Computed values

DFT-LDA predicts that Zn_Ga (next to 3 As and 1 P) in Al₂Ga₂PAs₃ (space group #160) (on 1 of 8 sublattice sites) has an a-axis length of 3.921 angstrom, a lattice parameter c of 38.70 angstrom, a mean dopant-site bond length (CN = 4) of 2.376 angstrom and a change in cell volume per atom of -0.276 %. DFT (PBE) gives Ge3Si4 (space group P1) a calculated largest gap near EF of 0.548 eV and a calculated highest occupied to lowest unoccupied eigenvalue gap of 0.548 eV.